First-principles data

the gas-phase reaction ReCp(CO)2(thf) → ReCp(CO)(thf) + CO (thf: tetrahydrofuran) was studied in a collision-limit estimate on ωB97M(2)//PBE0-D3(BJ) (remark: not checked against measurements), where its log10 of an upper bound on the high-pressure rate constant in s⁻¹ at 200 °C equals -9.4, its log10 of an upper bound on the high-pressure rate constant in s⁻¹ at 300 °C equals -4.6 and its log10 of an upper bound on the high-pressure rate constant in s⁻¹ at 400 °C equals -1.2.
Within a collision-limit estimate on ωB97M-V//PBE0-D3(BJ), the gas-phase reaction In(OMe)3 → In(OMe)2 + OMe (remark: not checked against measurements) is found to have a log10 of an upper bound on the high-pressure rate constant in s⁻¹ at 200 °C of -11.5, a log10 of an upper bound on the high-pressure rate constant in s⁻¹ at 300 °C of -6.2 and a log10 of an upper bound on the high-pressure rate constant in s⁻¹ at 400 °C of -2.5.